Computed values

PbMoF5 (C2/c) by r²SCAN+U shifted to the HSE06 gap -> principal index of refraction at λ = 589 nm with vibration direction 9° from c 1.68, b-axis refractive index at 589 nm 1.68, refractive index at 589 nm nearly parallel to a* 1.72
Pd3CuZn4 (P4/mmm, tetragonal) by r2SCAN -> elastic constant C11 189 GPa, elastic constant C12 127 GPa, elastic constant C13 147 GPa, elastic constant C33 164 GPa, elastic constant C44 90.0 GPa, elastic constant C66 74.5 GPa